DFT results

Compound	Symmetry	Case	Method	Calculated largest energy gap near the Fermi level [eV]	Calculated E<sub>LUMO</sub> − E<sub>HOMO</sub> [eV]	experiment
GaAl4P2As3	Cm	Zn substituting for Al (site 3 of 4), 1 in 12	HSE	2.053	0.000	-
Cs2 K2 Sb2 Zn1	#166	-	HSE	1.476	1.476	-
Ca1 O7 Ti2 Zr1	#5	neutral O<sub>i</sub>, supercell of 33 atoms	DSH	6.993	6.993	-
GeSe2	I-42d	neutral Ge vacancy, 30-atom cell	GW (G0W0 from PBEsol)	2.550	2.550	undoped GeSe2 (amorphous): optical gap = 2.2 eV (optical absorption)